Simulation summary

1. rhombohedral MgCd5Te6 in No. 146: r²SCAN lattice constant a 8.005 Å, lattice constant c 22.72 Å
2. hexagonal Mn2Ge in No. 194, point defect Fe_Ge, 1 in every 12 substituted: r²SCAN lattice constant a 4.262 Å, lattice constant c 5.289 Å, mean distance from the doped site to its 11 nearest neighbours 2.669 Å, change in volume per atom 1.123 %
3. tetragonal WTi3C4 in No. 139, vanadium incorporated on the tungsten sublattice, 1 in every 4 substituted: r²SCAN lattice constant a 4.312 Å, lattice constant c 8.630 Å, mean distance from the doped site to its 6 nearest neighbours 2.143 Å, change in volume per atom -0.725 %
4. tetragonal In2Al3P5 in No. 119: r²SCAN lattice constant a 3.989 Å, lattice constant c 28.27 Å
5. rhombohedral Mo2Ru4CuAl in No. 166: r²SCAN lattice constant a 4.279 Å, lattice constant c 20.97 Å
6. tetragonal Ba2IrGaN in No. 123, point defect O_N, 12.5% O substitution: r²SCAN (remark: doubtful: the cells may differ in a second way, such as a distortion that only some of them made, so their differences needn't come from the stated change) lattice constant a 5.884 Å, lattice constant c 3.754 Å, change in volume per atom 0.637 %
7. Z-phase TaCrN: r²SCAN lattice constant a 2.996 Å, lattice constant c 7.367 Å, density 12.40 g/cm³, mean distance to the nearest neighbour 2.100 Å, mean distance from Cr to its nearest neighbour 2.077 Å
8. cubic YRu4P12 in No. 204, point defect Cl_P, 1 in every 24 substituted: r²SCAN lattice constant a 8.093 Å, mean distance from the doped site to its 4 nearest neighbours 2.551 Å, change in volume per atom 1.555 %
9. Zr4RhGe in I422, Y substituting for Zr, 1 in 16: r²SCAN lattice constant a 6.633 Å, lattice constant c 5.480 Å, mean distance from the doped site to its 15 nearest neighbours 3.290 Å, change in volume per atom 1.378 %
10. orthorhombic Y2Ni3TiGe4 in No. 21: r²SCAN lattice constant a 5.675 Å, lattice constant b 5.680 Å, lattice constant c 10.31 Å
11. rhombohedral Ag16Al15Sn in No. 160: r²SCAN lattice constant a 5.909 Å, lattice constant c 53.38 Å
12. WMo4Se10 in Cm: r2SCAN+D3(BJ) lattice constant a 13.14 Å, lattice constant b 3.304 Å, lattice constant c 14.85 Å, density 7.336 g/cm³, mean distance to the nearest neighbour 2.524 Å, β of the conventional cell 107.6 °